1. α-cristobalite SiO2(101) surface with 4.9 single silanol groups/nm², reaction O-GaMe2* + glycol → O-GaMe(OCH2CH2OH)* + CH4 (co-reactant's ligand exchange; following O-H* + GaMe3 → O-GaMe2* + CH4; the grafted Ga is bonded to one O and one OH of the surface), slab area 1.63 nm² per cell: HSE06-D3(BJ)//r2SCAN+rVV10 with a ωB97M-V cluster correction (remark: r2SCAN+rVV10 missed its lab check on barriers) activation barrier (from the adsorbed state) 1.52 eV, transition-state energy (relative to the separated reactants) 0.32 eV, reverse barrier (from the adsorbed products) 1.33 eV